{"formula": "Ac3UO6Cl3", "sg": "P63/m", "xc": "r2SCAN meta-GGA", "average Bader volume of Ac [Å³]": 21.2, "average Bader volume of U [Å³]": 14.3, "average Bader volume of O [Å³]": 13.1, "average Bader volume of Cl [Å³]": 27.8}
{"formula": "Ba2CuAs2", "sg": "C2/m", "xc": "r2SCAN+rVV10", "average Bader volume of Ba [Å³]": 27.8, "average Bader volume of Cu [Å³]": 18.3, "average Bader volume of As [Å³]": 32.4}
{"formula": "Hg5S4Cl2", "sg": "Cm", "xc": "r2SCAN+rVV10", "average Bader volume of Hg [Å³]": 24.3, "average Bader volume of S [Å³]": 25.9, "average Bader volume of Cl [Å³]": 32.3}
{"formula": "C17H15ClO2", "sg": "P21", "xc": "r2SCAN+rVV10", "average Bader volume of C [Å³]": 10.1, "average Bader volume of H [Å³]": 6.3, "average Bader volume of O [Å³]": 15.1, "average Bader volume of Cl [Å³]": 30.5}
{"formula": "ScZrCu", "sg": "C2/m", "xc": "r2SCAN meta-GGA", "average Bader volume of Sc [Å³]": 13.8, "average Bader volume of Zr [Å³]": 22.5, "average Bader volume of Cu [Å³]": 21.8}
{"formula": "Cu2MnTiS4", "sg": "I-42m", "xc": "r2SCAN meta-GGA", "average Bader volume of Cu [Å³]": 13.6, "average Bader volume of Mn [Å³]": 13.5, "average Bader volume of Ti [Å³]": 10.6, "average Bader volume of S [Å³]": 25.7}
{"formula": "Ca5Mg3", "sg": "P4/mmm", "xc": "r2SCAN meta-GGA", "average Bader volume of Ca [Å³]": 21.2, "average Bader volume of Mg [Å³]": 56.4}
{"formula": "Rh2InTe", "sg": "P21/c", "xc": "r2SCAN meta-GGA", "average Bader volume of Rh [Å³]": 18.4, "average Bader volume of In [Å³]": 18.1, "average Bader volume of Te [Å³]": 20.7}
{"formula": "CaY2Mg5", "sg": "I4/mmm", "xc": "r2SCAN meta-GGA", "average Bader volume of Ca [Å³]": 17.0, "average Bader volume of Y [Å³]": 24.6, "average Bader volume of Mg [Å³]": 30.0}
{"formula": "FrLiAmO3", "sg": "Cmcm", "xc": "r2SCAN meta-GGA", "average Bader volume of Fr [Å³]": 37.1, "average Bader volume of Li [Å³]": 2.9, "average Bader volume of Am [Å³]": 16.8, "average Bader volume of O [Å³]": 16.4}
{"formula": "AuSn3Se4", "sg": "I4/mmm", "xc": "r2SCAN+rVV10", "average Bader volume of Au [Å³]": 23.4, "average Bader volume of Sn [Å³]": 21.8, "average Bader volume of Se [Å³]": 26.9}
{"formula": "VW6Mo", "sg": "Cmmm", "xc": "r2SCAN meta-GGA", "average Bader volume of V [Å³]": 10.1, "average Bader volume of W [Å³]": 16.6, "average Bader volume of Mo [Å³]": 14.9}
{"formula": "Tl6SeS2", "sg": "P31m", "xc": "r2SCAN+rVV10", "average Bader volume of Tl [Å³]": 29.9, "average Bader volume of Se [Å³]": 31.6, "average Bader volume of S [Å³]": 27.2}
{"formula": "KH2SI", "sg": "Pmma", "xc": "r2SCAN+rVV10", "average Bader volume of K [Å³]": 23.1, "average Bader volume of H [Å³]": 7.0, "average Bader volume of S [Å³]": 34.3, "average Bader volume of I [Å³]": 58.5}
{"formula": "Ba2Pt6GeB", "sg": "R-3m", "xc": "r2SCAN meta-GGA", "average Bader volume of Ba [Å³]": 22.9, "average Bader volume of Pt [Å³]": 21.1, "average Bader volume of Ge [Å³]": 15.0, "average Bader volume of B [Å³]": 6.5}
{"formula": "Co3Ru", "sg": "P63/mmc", "xc": "r2SCAN meta-GGA", "average Bader volume of Co [Å³]": 10.6, "average Bader volume of Ru [Å³]": 14.8}
{"formula": "LiCm2HO3", "sg": "Immm", "xc": "r2SCAN meta-GGA", "average Bader volume of Li [Å³]": 2.5, "average QTAIM atomic volume of Cm [Å³]": 16.4, "average Bader volume of O [Å³]": 12.3, "average Bader volume of H [Å³]": 6.9}
{"formula": "Sr3CeFe2O9", "sg": "P-3m1", "xc": "r2SCAN+U", "average Bader volume of Sr [Å³]": 16.6, "average Bader volume of Ce [Å³]": 14.5, "average Bader volume of Fe [Å³]": 6.8, "average Bader volume of O [Å³]": 13.2}
{"formula": "Mn2NiGa martensite", "sg": "I-4m2", "xc": "r2SCAN meta-GGA", "average Bader volume of Mn [Å³]": 11.9, "average Bader volume of Ni [Å³]": 13.4, "average Bader volume of Ga [Å³]": 14.0}
{"formula": "CaLu2O4", "sg": "Fd-3m", "xc": "r2SCAN meta-GGA", "average Bader volume of Ca [Å³]": 14.0, "average Bader volume of Lu [Å³]": 11.9, "average Bader volume of O [Å³]": 16.7}
{"formula": "Y6NiIr5", "sg": "Cmmm", "xc": "r2SCAN meta-GGA", "average Bader volume of Y [Å³]": 13.9, "average Bader volume of Ni [Å³]": 20.1, "average Bader volume of Ir [Å³]": 26.9}
{"formula": "Gd3BiRh4O14", "sg": "R-3m", "xc": "r2SCAN meta-GGA", "average Bader volume of Gd [Å³]": 13.9, "average Bader volume of Bi [Å³]": 15.6, "average Bader volume of Rh [Å³]": 11.3, "average Bader volume of O [Å³]": 11.6}
{"formula": "ZrPd6Sb", "sg": "P4/mmm", "xc": "r2SCAN meta-GGA", "average Bader volume of Zr [Å³]": 12.4, "average Bader volume of Pd [Å³]": 16.5, "average Bader volume of Sb [Å³]": 17.7}
{"formula": "La2SbTe", "sg": "P4/mmm", "xc": "r2SCAN+rVV10", "average Bader volume of La [Å³]": 24.6, "average Bader volume of Sb [Å³]": 44.9, "average Bader volume of Te [Å³]": 42.7}
{"formula": "Sc2Ti4Sn3C3", "sg": "C2/c", "xc": "r2SCAN meta-GGA", "average Bader volume of Sc [Å³]": 10.4, "average Bader volume of Ti [Å³]": 10.2, "average Bader volume of Sn [Å³]": 27.9, "average Bader volume of C [Å³]": 15.1}
{"formula": "Sr4V2O9", "sg": "P-3c1", "xc": "r2SCAN meta-GGA", "average Bader volume of Sr [Å³]": 17.0, "average Bader volume of V [Å³]": 6.5, "average Bader volume of O [Å³]": 14.6}
{"formula": "Nb3V8In", "sg": "P3m1", "xc": "r2SCAN meta-GGA", "average Bader volume of Nb [Å³]": 17.2, "average Bader volume of V [Å³]": 13.8, "average Bader volume of In [Å³]": 20.5}
{"formula": "KPH4", "sg": "Cmcm", "xc": "r2SCAN meta-GGA", "average Bader volume of K [Å³]": 23.8, "average Bader volume of P [Å³]": 34.0, "average Bader volume of H [Å³]": 11.1}
{"formula": "RbUO2(AsO4)", "sg": "C2/c", "xc": "r2SCAN meta-GGA", "average Bader volume of Rb [Å³]": 25.4, "average Bader volume of U [Å³]": 15.0, "average Bader volume of As [Å³]": 8.0, "average Bader volume of O [Å³]": 18.0}
{"formula": "W2Ru5Ir", "sg": "Amm2", "xc": "r2SCAN meta-GGA", "average Bader volume of W [Å³]": 12.9, "average Bader volume of Ru [Å³]": 14.1, "average Bader volume of Ir [Å³]": 16.3}
{"formula": "Y2Cu4GaSi3", "sg": "P-4m2", "xc": "r2SCAN meta-GGA", "average Bader volume of Y [Å³]": 15.0, "average Bader volume of Cu [Å³]": 14.8, "average Bader volume of Ga [Å³]": 15.6, "average Bader volume of Si [Å³]": 17.7}
{"formula": "CaMnFeAs2", "sg": "I-4m2", "xc": "r2SCAN meta-GGA", "average Bader volume of Ca [Å³]": 14.8, "average Bader volume of Mn [Å³]": 12.8, "average Bader volume of Fe [Å³]": 13.5, "average Bader volume of As [Å³]": 28.0}